Calculated properties

Formula & Symmetry & Case & Functional & Remark & Result & expt. \\
\hline
HfSiO$_4$ & F$\bar{4}$3m, cubic & - & GW (G₀W₀@PBE) & - & calculated band gap E$_g$ 7.09 eV & HfSiO4 (amorphous): band gap 6.0 eV \\
SnSiS$_4$ & P$\bar{4}$m2, tetragonal & - & PBE+D3(BJ) & - & average volume per atom 22.9 Å³ per atom & - \\
RbTi$_2$PCl$_6$ & P4/mmm, tetragonal & - & DFT (PBEsol) & - & calculated density 3.031 g cm⁻³; mean nearest-neighbour distance 2.621 Å; unit cell dimension a 4.894 Å; lattice constant c 9.718 Å; mean Ti-site bond distance (CN = 6) 2.445 Å & - \\
Fe2PBr & R-3m & - & DFT (PBEsol) & doubtful & D(E) averaged from about 0.2 eV below to about 0.2 eV above E$_F$ 0.548 states/eV per atom; electron spin polarization in an energy window around E$_F$ -66.84 % & - \\
BaPt$_5$ & P6/mmm, hexagonal & -0.5% (0001) biaxial strain & MACE-MPA-0 (machine-learned potential) & - & E$_{strain}$ 0.677 meV atom⁻¹; direction-averaged in-plane stress σ$_{ip}$ (positive for tension) -1.100 GPa & - \\
RuCuAl4 & P4/mmm & -1.5% biaxial strain in the (110) plane & DFT (PBEsol) & - & calculated band gap E$_g$ 0.00 eV & - \\
K2PtCl6-type Rb$_2$HfCl$_6$ & - & - & DFT (PBE) & - & average volume per atom 31.7 Å³ per atom & - \\
Ni$_3$Cu$_3$In$_2$ & Pmm2, orthorhombic & - & r2SCAN+rVV10 & doubtful: it includes the strain energy of another functional's geometry & E$_{form}$ -0.05 eV/atom & - \\
wurtzite-derived ZnSiN$_2$ & - & under 15 GPa pressure & DFT (r2SCAN) & - & average volume per atom 9.7 Å³ per atom & - \\
cubic Ag$_2$O & Pn$\bar{3}$m, cubic & - & DFT (PBE) & doubtful: the gap is so narrow that the bands may be crossed or inverted & calculated lowest direct bandgap 0.049 eV & band gap 1.4 eV \\
HfTiN & Cmmm, orthorhombic & under uniaxial strain of -2.4% in the [010] direction & DFT (PBEsol) & - & D(E) averaged from about 0.2 eV below to about 0.2 eV above E$_F$ 0.442 states/eV per atom; E$_{strain}$ 10.24 meV atom⁻¹; axial stress under uniaxial loading (tensile positive) -10.21 GPa & - \\
SiO2 & I4/mmm & -3% uniaxial strain along [100] & non-SCC DFTB (tight binding) & - & E$_{strain}$ 0.976 meV atom⁻¹; axial stress under uniaxial loading (tensile positive) -0.540 GPa & - \\